Within PBEsol, with HSE06's band energies, cubic BeTe (#216) (carriers: electrons) is found to have a valley factor for n-type carriers of 4.3.